Within r²SCAN, TiAuGa2 (space group P4/mmm) is found to have an average imaginary part of the interband relative permittivity (800–2500 nm) of 24.
Pd8Au2Ge (space group C2/m) was studied in r²SCAN, where its average imaginary part of the interband relative permittivity (800–2500 nm) equals 57.